* tetragonal SrMnPb₂ (P4/nmm, No. 129): PET-OMat-S (machine-learned potential) (remark: without LO-TO splitting) highest optical phonon frequency at Γ 166 cm⁻¹